Computed values

| Crystal | Space group | Case | Method | Result |
|---|---|---|---|---|
| ScCuBaSe3 | Cmcm, #63 | (011)-oriented surface, outermost layer Cu, subsurface 2 Se | DFT-r2SCAN | outward relaxation of surface Cu atoms relative to the slab center -0.43 Å |
| PtCaSi | P213, #198 | (110)-oriented surface, outermost layer half a layer of Ca, subsurface PtCaSi | DFT-r2SCAN | outward relaxation of surface Ca atoms relative to the slab center -0.41 Å |
| Ga7AlO12 | P-1 | (001) surface, ending in O over 2 Ga, O and 2 O | DFT-r2SCAN | outward relaxation of surface O atoms relative to the slab center 0.01 Å |
| CoBiSeO6 | P-31c, #163 | (10-10)-oriented surface, outermost layer half a layer of Bi2O4, subsurface CoSe | r2SCAN+U | outward relaxation of surface Bi atoms relative to the slab center -0.16 Å |
| ZnInVF6 | C2 | (100) surface, ending in half a plane of F over half a plane of F and F | r2SCAN+U | outward relaxation of surface F atoms relative to the slab center -0.29 Å |
| Co3Ni4 | I4/mmm | (101) surface, ending in Ni over Co, Ni, Co, Ni and Co | DFT-r2SCAN | outward relaxation of surface Ni atoms relative to the slab center -0.10 Å |
| double perovskite BiNdSr2O6 | - | (010)-oriented surface, outermost layer O, subsurface O and SrO | DFT-r2SCAN | outward relaxation of surface O atoms relative to the slab center -0.44 Å |
| CaV2O4 | P21/c | (010) surface, ending in O over O and Ca | r2SCAN+U | outward relaxation of surface O atoms relative to the slab center -0.13 Å |
| Ga4GeSb2Te | I-42m, #121 | (001)-oriented surface, outermost layer half a layer of Sb, subsurface 2 Ga | r2SCAN+rVV10 | outward relaxation of surface Sb atoms relative to the slab center 0.09 Å |
| Y3Pt2Si2 | Cmcm | (021) surface, ending in half a plane of Pt over Y | DFT-r2SCAN | outward relaxation of surface Pt atoms relative to the slab center -0.60 Å |
| RuNbB | Pmma, #51 | (311)-oriented surface, outermost layer RuB, subsurface 2 B | DFT-r2SCAN | outward relaxation of surface B atoms relative to the slab center -0.10 Å; outward relaxation of surface Ru atoms relative to the slab center -0.24 Å |
| AlGaCo2 | Fm-3m, #225 | (100)-oriented surface, outermost layer half a layer of GaAl, subsurface 2 Co | DFT-r2SCAN | outward relaxation of surface Ga atoms relative to the slab center -0.10 Å; outward relaxation of surface Al atoms relative to the slab center -0.14 Å |
| Sr3RuC3N3 | P63/m, #176 | (10-10)-oriented surface, outermost layer N, subsurface Sr | DFT-r2SCAN | outward relaxation of surface N atoms relative to the slab center -0.05 Å |
| MgB2O4 | C2/c | (40-1) surface, ending in O over BO | DFT-r2SCAN | outward relaxation of surface O atoms relative to the slab center 0.17 Å |
| CuHfGe | Pnma, #62 | (210)-oriented surface, outermost layer Ge, subsurface Hf | DFT-r2SCAN | outward relaxation of surface Ge atoms relative to the slab center 0.04 Å |
| Au2Ti | I4/mmm, #139 | (001)-oriented surface, outermost layer Au, subsurface Ti | DFT-r2SCAN | outward relaxation of surface Au atoms relative to the slab center 0.04 Å |
| TaMn2S6 | C2/m, #12 | (10-1)-oriented surface, outermost layer 2 S, subsurface 4 S | r2SCAN+rVV10 | outward relaxation of surface S atoms relative to the slab center 0.05 Å |
| CrO2F2 | P21/c, #14 | (100)-oriented surface, outermost layer F, subsurface F and Cr | r2SCAN+rVV10 | outward relaxation of surface F atoms relative to the slab center 0.34 Å |
| ZnB3O7H3 | P21/c, #14 | (010)-oriented surface, outermost layer B, subsurface OH | DFT-r2SCAN | outward relaxation of surface B atoms relative to the slab center -0.51 Å |
| AlPtY | Pnma, #62 | (001)-oriented surface, outermost layer Y, subsurface Pt | DFT-r2SCAN | outward relaxation of surface Y atoms relative to the slab center -0.06 Å |
| RhTe6Br3 | R-3c, #167 | (11-20)-oriented surface, outermost layer Br, subsurface Te2Br2 | r2SCAN+rVV10 | outward relaxation of surface Br atoms relative to the slab center -0.01 Å |
| VZrP | Pnma, #62 | (100)-oriented surface, outermost layer P, subsurface V | DFT-r2SCAN | outward relaxation of surface P atoms relative to the slab center -0.10 Å |
| tetragonal RhTi | - | (101)-oriented surface, outermost layer RhTi, subsurface RhTi | DFT-r2SCAN | outward relaxation of surface Rh atoms relative to the slab center -0.20 Å; outward relaxation of surface Ti atoms relative to the slab center 0.05 Å |
| CoBaO2 | P3121, #152 | (01-11)-oriented surface, outermost layer half a layer of O, subsurface half a layer of Ba, half a layer of O and Co | r2SCAN+U | outward relaxation of surface O atoms relative to the slab center -0.46 Å |